| Formula | Symmetry | Method | Remark | Enthalpy of mixing ΔH_mix from the P3m1 end members Ga2PAs and Al2PAs [meV per atom] |
|---|---|---|---|---|
| Ga4Al2P3As3 | Cm | DFT-LDA | doubtful: it includes the strain energy of another functional's geometry | 2.686 |